DFT results

a-In–Ga–Zn–O with cation ratio In:Ga:Zn = 1:1:2, In atom (bonded to 6 O at 2.10 to 2.28 Å) (the lower in coupling of 2 such), defect-free, quenched sample 6 by LAK on r²SCAN geometries (remark: such values missed their lab check, which had only other elements; a learned potential made the glass) → ¹¹⁵In C_Q -116 MHz
melt-quenched amorphous InGaZnO4 (quench rate 270 K/ps), In atom (bonded to 5 O; 3.35 Å from the defect) (the higher in coupling of 2 such) at an O vacancy holding one H (charge +1; as H on metal; the missing O was bonded to 1 In and 3 Zn; nearest metals Zn at 1.9 Å, Zn at 2.3 Å, In at 2.6 Å, Zn at 2.9 Å and Ga at 3.2 Å) by LAK on r²SCAN geometries (remark: such values missed their lab check, which had only other elements; a learned potential made the glass; includes a lasting rearrangement of the glass) → ¹¹⁵In C_Q 291 MHz
non-crystalline In-Ga oxide of metal composition In:Ga = 3:1, In atom (bonded to 5 O; to 6 O without the defect; 2.63 Å from the defect) at interstitial H (charge +1; as a hydroxyl; nearest metals In at 2.6 Å, In at 2.7 Å, In at 2.8 Å, In at 2.9 Å and In at 3.0 Å) by HSE06 on r²SCAN geometries (remark: such values missed their lab check, which had only other elements; a learned potential made the glass; includes a lasting rearrangement of the glass) → ¹¹⁵In C_Q 235 MHz
amorphous In-Zn oxide (In:Zn = 2:1), In atom (bonded to 5 O; 3.87 Å from the defect) at an O vacancy holding one H (charge -1; as H on metal; the missing O was bonded to 3 In and 1 Zn; nearest metals In at 1.8 Å, In at 2.0 Å, Zn at 2.1 Å, In at 3.2 Å and In at 3.4 Å) by HSE06 on r²SCAN geometries (remark: such values missed their lab check, which had only other elements; a learned potential made the glass; it may ionize in a larger cell; metals trap two of the electrons, and in HSE06 such forms are almost never as stable as charge +1; includes a lasting rearrangement of the glass) → ¹¹⁵In C_Q 248 MHz
amorphous In-Ga oxide (In:Ga = 1:1), In atom (neighbours O at 2.05, 2.09, 2.16, 2.22 and 2.23 Å; nearest metal In at 3.29 Å; 1.92 Å from the defect) at an O vacancy (charge +2; the missing O was bonded to 3 In; nearest metals In at 1.9 Å, In at 2.3 Å, In at 2.4 Å, In at 3.1 Å and Ga at 3.2 Å) by LAK on r²SCAN geometries (remark: such values missed their lab check, which had only other elements; a learned potential made the glass) → ¹¹⁵In C_Q 96 MHz, asymmetry parameter of the nuclear quadrupole interaction 0.78
a-In–Ga–Zn–O with cation ratio In:Ga:Zn = 2:2:1, In atom (bonded to 6 O at 2.11 to 2.27 Å), defect-free, quenched sample 5 by HSE06 on r²SCAN geometries (remark: such values missed their lab check, which had only other elements; a learned potential made the glass) → ¹¹⁵In C_Q -139 MHz
a-In–Ga–Zn–O with cation ratio In:Ga:Zn = 2:1:1, In atom (bonded to 6 O; 3.97 Å from the defect) at interstitial H (charge +1; as a hydroxyl; nearest metals In at 2.6 Å, Ga at 2.6 Å, In at 2.6 Å, Ga at 2.6 Å and In at 2.9 Å) by HSE06 on r²SCAN geometries (remark: such values missed their lab check, which had only other elements; a learned potential made the glass; includes a lasting rearrangement of the glass) → ¹¹⁵In C_Q -219 MHz
a-In–Ga–Zn–O with cation ratio In:Ga:Zn = 5:1:6, In atom (with a share of the trapped electrons; neighbours O at 2.09, 2.25 and 2.32 Å; H at 2.21 Å; nearest metal In at 2.88 Å; 1.92 Å from the defect) at an O vacancy holding one H (charge -1; as H on metal; the missing O was bonded to 3 In; nearest metals In at 1.9 Å, In at 2.2 Å, In at 2.4 Å, In at 2.5 Å and Ga at 3.6 Å) by HSE06 on r²SCAN geometries (remark: such values missed their lab check, which had only other elements; a learned potential made the glass; it may ionize in a larger cell; metals trap two of the electrons, and in HSE06 such forms are almost never as stable as charge +1; includes a lasting rearrangement of the glass) → ¹¹⁵In C_Q -392 MHz, asymmetry parameter of the nuclear quadrupole interaction 0.51
a-In–Ga–Zn–O with cation ratio In:Ga:Zn = 1:3:2, In atom (bonded to 5 O; 3.64 Å from the defect) at interstitial H (charge +1; as a hydroxyl; nearest metals Zn at 2.4 Å, Zn at 2.5 Å, In at 2.6 Å, Zn at 2.7 Å and Zn at 3.0 Å) by HSE06 on r²SCAN geometries (remark: such values missed their lab check, which had only other elements; a learned potential made the glass) → ¹¹⁵In C_Q -268 MHz
amorphous In-Ga-Zn oxide (In:Ga:Zn = 3:1:1), In atom (bonded to 6 O; 3.19 Å from the defect) at an O vacancy holding one H (charge +1; as H on metal; the missing O was bonded to 1 In and 3 Zn; nearest metals Zn at 2.0 Å, Zn at 2.1 Å, Zn at 2.4 Å, In at 2.5 Å and In at 3.0 Å) by LAK on r²SCAN geometries (remark: such values missed their lab check, which had only other elements; a learned potential made the glass) → ¹¹⁵In C_Q -327 MHz
In2O3 in the amorphous phase, In atom (bonded to 6 O; to 5 O without the defect; 3.78 Å from the defect) at interstitial H (charge -1; as H on metal; nearest metals In at 1.9 Å, In at 2.0 Å, In at 2.8 Å, In at 2.8 Å and In at 3.1 Å) by HSE06 on r²SCAN geometries (remark: such values missed their lab check, which had only other elements; a learned potential made the glass; usually not the lowest form at this charge; includes a lasting rearrangement of the glass) → ¹¹⁵In C_Q 138 MHz
amorphous In-Ga oxide (In:Ga = 1:2), In atom (bonded to 6 O at 2.08 to 2.36 Å), defect-free, quenched sample 1 by HSE06 on r²SCAN geometries (remark: such values missed their lab check, which had only other elements; a learned potential made the glass; the sign means little, as η is near 1) → ¹¹⁵In C_Q -234 MHz
non-crystalline In-Zn oxide of metal composition In:Zn = 1:2, In atom (bonded to 5 O at 2.09 to 2.22 Å), defect-free, quenched sample 1 by r2SCAN meta-GGA (remark: such values missed their lab check, which had only other elements; a learned potential made the glass; the sign means little, as η is near 1) → ¹¹⁵In C_Q 259 MHz, asymmetry parameter of the nuclear quadrupole interaction 0.94
non-crystalline In-Zn oxide of metal composition In:Zn = 1:3, In atom (bonded to 5 O; to 6 O without the defect; 2.44 Å from the defect) at an O vacancy holding two H (charge +2; as one H on metal and a hydroxyl; the missing O was bonded to 1 In and 3 Zn; nearest metals Zn at 2.0 Å, Zn at 2.3 Å, Zn at 2.4 Å, In at 2.4 Å and Zn at 3.2 Å) by HSE06 on r²SCAN geometries (remark: such values missed their lab check, which had only other elements; a learned potential made the glass) → ¹¹⁵In C_Q 284 MHz
amorphous In-Ga-Zn oxide (In:Ga:Zn = 4:1:1), In atom (bonded to 6 O; 3.75 Å from the defect) at an O vacancy (charge +2; the missing O was bonded to 4 In; nearest metals In at 2.2 Å, In at 2.2 Å, In at 2.7 Å, In at 3.4 Å and In at 3.7 Å) by HSE06 on r²SCAN geometries (remark: such values missed their lab check, which had only other elements; a learned potential made the glass; includes a lasting rearrangement of the glass; the sign means little, as η is near 1) → ¹¹⁵In C_Q 219 MHz
non-crystalline In-Zn oxide of metal composition In:Zn = 5:1, In atom (bonded to 5 O; to 6 O without the defect; 2.50 Å from the defect) at an O vacancy (charge +2; the missing O was bonded to 4 In; nearest metals In at 2.3 Å, In at 2.5 Å, In at 2.6 Å, In at 2.7 Å and Zn at 3.2 Å) by r2SCAN meta-GGA (remark: such values missed their lab check, which had only other elements; a learned potential made the glass) → ¹¹⁵In C_Q -124 MHz, asymmetry parameter of the nuclear quadrupole interaction 0.77
amorphous In-Ga-Zn oxide (In:Ga:Zn = 3:1:2), In atom (bonded to 5 O; to 4 O without the defect; 3.44 Å from the defect) at interstitial H (charge +1; as a hydroxyl; nearest metals In at 2.5 Å, Zn at 2.5 Å, Zn at 2.5 Å, Ga at 2.7 Å and Ga at 3.0 Å) by HSE06 on r²SCAN geometries (remark: such values missed their lab check, which had only other elements; a learned potential made the glass) → ¹¹⁵In C_Q 175 MHz
amorphous In-Ga-Zn oxide (In:Ga:Zn = 5:1:3), In atom (bonded to 5 O at 2.09 to 2.27 Å), defect-free, quenched sample 1 by LAK on r²SCAN geometries (remark: such values missed their lab check, which had only other elements; a learned potential made the glass; the sign means little, as η is near 1) → ¹¹⁵In C_Q 217 MHz
non-crystalline In-Zn oxide of metal composition In:Zn = 1:1, In atom (bonded to 5 O; 3.70 Å from the defect) at interstitial H (charge -1; as H on metal; nearest metals Zn at 1.7 Å, Zn at 1.8 Å, In at 2.8 Å, Zn at 2.9 Å and Zn at 3.1 Å) by HSE06 on r²SCAN geometries (remark: such values missed their lab check, which had only other elements; a learned potential made the glass; usually not the lowest form at this charge) → ¹¹⁵In C_Q -132 MHz
a-In–Ga–Zn–O with cation ratio In:Ga:Zn = 10:1:1, In atom (bonded to 4 O; 3.06 Å from the defect) at an O vacancy (charge 0; the missing O was bonded to 3 In; nearest metals In at 1.8 Å, In at 2.3 Å, In at 2.3 Å, In at 3.1 Å and In at 3.6 Å) by HSE06 on r²SCAN geometries (remark: such values missed their lab check, which had only other elements; a learned potential made the glass; it may ionize in a larger cell) → ¹¹⁵In C_Q 197 MHz
a-In–Ga–Zn–O with cation ratio In:Ga:Zn = 2:1:2, In atom (bonded to 5 O; 2.77 Å from the defect) at interstitial H (charge +1; as a hydroxyl; nearest metals Zn at 2.5 Å, Zn at 2.6 Å, In at 2.8 Å, Zn at 2.9 Å and Zn at 3.0 Å) by r2SCAN meta-GGA (remark: such values missed their lab check, which had only other elements; a learned potential made the glass) → ¹¹⁵In C_Q -221 MHz, asymmetry parameter of the nuclear quadrupole interaction 0.32